DFT results

Calculations on rhombohedral ZrTi2Mo2N5 [R-3m] with r2SCAN yield a theoretical density of 7.35 g/cc, an energy relative to the most stable decomposition products of 195 meV atom⁻¹, a cohesive energy per atom of 6.23 eV atom⁻¹ and a density of states at the Fermi energy of 0.34 per eV per atom.
With r2SCAN+rVV10, we obtain for tetragonal ZnBe2S3 [I-4m2] a theoretical density of 3.12 g/cc, an energy relative to the most stable decomposition products of 29 meV atom⁻¹ and a cohesive energy per atom of 4.23 eV atom⁻¹.
With r2SCAN, we obtain for orthorhombic SrAgAl [Pnnm] a theoretical density of 4.88 g/cc, an energy relative to the most stable decomposition products of 2 meV atom⁻¹, a cohesive energy per atom of 3.05 eV atom⁻¹ and a density of states at the Fermi energy of 0.47 per eV per atom.
Calculations on VO2 [Pmn21] with r2SCAN+U yield a theoretical density of 4.65 g/cc. Experimentally, VO2 (P21/c) has a density of 4.65 g/cm³.
Calculations on monoclinic SiS2 (silicon disulfide) [P21/c] with vdW-DF-cx yield a theoretical density of 2.26 g/cc and an energy relative to the most stable decomposition products of -416 meV atom⁻¹. Measurements on SiS2 (orthorhombic, Ibam) find a density of 2.02 g/cm³.
Calculations on cubic Mn3Be [Pm-3n] with r2SCAN yield a theoretical density of 6.02 g/cc, an energy relative to the most stable decomposition products of 156 meV atom⁻¹, a cohesive energy per atom of 3.31 eV atom⁻¹ and a density of states at the Fermi energy of 0.58 per eV per atom.
Calculations on tetragonal Mo2Fe2IrPt2 [I4/mmm] with r2SCAN yield a theoretical density of 14.68 g/cc, an energy relative to the most stable decomposition products of 45 meV atom⁻¹, a cohesive energy per atom of 5.84 eV atom⁻¹ and a density of states at the Fermi energy of 0.62 per eV per atom.
With r2SCAN, we obtain for corundum-type V2O3 [R-3c] a theoretical density of 5.02 g/cc, an energy relative to the most stable decomposition products of -38 meV atom⁻¹, a cohesive energy per atom of 6.23 eV atom⁻¹ and a density of states at the Fermi energy of 0.44 per eV per atom. Measurements on it find a density of 4.843 g/cm³ (corundum) and a cohesive energy of 6.21 eV per atom (heats of formation).
With r2SCAN, we obtain for trigonal SrZn2AsP [P3m1] a theoretical density of 5.03 g/cc, an energy relative to the most stable decomposition products of 5 meV atom⁻¹ and a cohesive energy per atom of 3.02 eV atom⁻¹.
Calculations on rhombohedral La3BiS3 [R3c] with r2SCAN+rVV10 yield a theoretical density of 6.51 g/cc, an energy relative to the most stable decomposition products of 57 meV atom⁻¹ and a cohesive energy per atom of 5.61 eV atom⁻¹.
Calculations on NaSrBiSe3 [C2/m] with r2SCAN yield a theoretical density of 5.43 g/cc, an energy relative to the most stable decomposition products of 15 meV atom⁻¹ and a cohesive energy per atom of 3.47 eV atom⁻¹.
With r2SCAN, we obtain for monoclinic CrNiSi2 [P21] a theoretical density of 5.96 g/cc, an energy relative to the most stable decomposition products of 64 meV atom⁻¹, a cohesive energy per atom of 4.68 eV atom⁻¹ and a density of states at the Fermi energy of 0.36 per eV per atom.
With r2SCAN, we obtain for tetragonal ordered BeSn0.5Si0.5As2 [I-4] a theoretical density of 4.68 g/cc, an energy relative to the most stable decomposition products of 15 meV atom⁻¹ and a cohesive energy per atom of 3.62 eV atom⁻¹.
With r2SCAN, we obtain for triclinic Sc2Cr3O6(O2)3 [P1] a theoretical density of 4.14 g/cc and a cohesive energy per atom of 5.05 eV atom⁻¹.
Calculations on tetragonal NiMoO4 (nickel molybdate) [P-421m] with r2SCAN+U yield a theoretical density of 5.65 g/cc.
Calculations on orthorhombic Y2Ge3N4 [Imm2] with r2SCAN yield a theoretical density of 5.74 g/cc, an energy relative to the most stable decomposition products of 191 meV atom⁻¹, a cohesive energy per atom of 5.08 eV atom⁻¹ and a density of states at the Fermi energy of 0.15 per eV per atom.